First-principles data

O vacancy near the Si(001)/SiO2 boundary (model no. 3), layer: amorphous SiO2, distance from interface 1: 2.7 Å, bonded atoms: 2 Si | HSE (remark: one site in one model; a metastable level; not converged with the cell's size; this method missed its lab check; includes rebonding) | mass-weighted displacement ΔQ between the charge states (+2/+1): 5.1 amu^½ Å
wurtzite GaN (P63mc), Ge on Ga's site next to interstitial H, net spin 1 μB at charge +1 and 0 μB at charge 0, in a metastable form at charge 0 | HISS (remark: one charge is never the lowest (negative U); the pair isn't bound at some charges) | mass-weighted displacement ΔQ between the charge states (+1/0): 2.21 amu^½ Å | largest displacement of an atom between the charge states (+1/0): 0.21 Å
monoclinic Ga2O3, missing Ga atom (VGa), on Ga bonded to 4 O at 1.84 Å on average, magnetization 1 μB per cell at charge 0 and 2 μB per cell at charge -1, not the lowest-energy form at charge 0 | DD-r2SCAN (remark: one charge is never the lowest (negative U); may be a broken-symmetry spin state) | mass-weighted displacement ΔQ between the charge states (0/-1): 2.68 amu^½ Å | largest displacement of an atom between the charge states (0/-1): 0.25 Å
an O vacancy near the interface of amorphous Al2O3 on amorphous SiO2, 5.2 Å into the amorphous Al2O3 from interface 1, at a site bonded to 4 Al | HSE (remark: one site in one model; a nearby site is lower; a lower state of another sort isn't counted; includes a wider rearrangement of the stack; a lower structure may be missing; this method missed its lab check; includes rebonding) | mass-weighted displacement ΔQ between the charge states (+2/0): 22.7 amu^½ Å
β-Si3N4 (P63/m), Ir interstitial (Ir_i), M_tot = 0 μ_B at q = -1, M_tot = 1 μ_B at q = -2 | HISS (remark: one charge is never the lowest (negative U)) | mass-weighted displacement ΔQ between the charge states (-1/-2): 8.85 amu^½ Å | largest displacement of an atom between the charge states (-1/-2): 0.54 Å
Ge-I, substitutional Si dopant neighboring a substitutional N dopant (SiGe–NGe), M_tot = 0 μ_B at q = +1, M_tot = 1 μ_B at q = 0 | r²SCAN (remark: one charge would lose its carrier to a band) | mass-weighted displacement ΔQ between the charge states (+1/0): 5.67 amu^½ Å | largest displacement of an atom between the charge states (+1/0): 0.55 Å
an N vacancy near the interface of Si3N4 on Si(111), 3.6 Å into the amorphous Si3N4 from interface 2, at a site bonded to 3 Si | HSE (remark: one site in one model; a metastable level; the glass itself may hold the carrier; the carrier is trapped on other atoms nearby; not converged with the cell's size; this method missed its lab check; includes rebonding) | mass-weighted displacement ΔQ between the charge states (+3/+2): 5.1 amu^½ Å
diamond (C), substitutional Be dopant (BeC), M_tot = 1 μ_B at q = -1, M_tot = 0 μ_B at q = -2 | DD-r2SCAN | mass-weighted displacement ΔQ between the charge states (-1/-2): 0.46 amu^½ Å | largest displacement of an atom between the charge states (-1/-2): 0.11 Å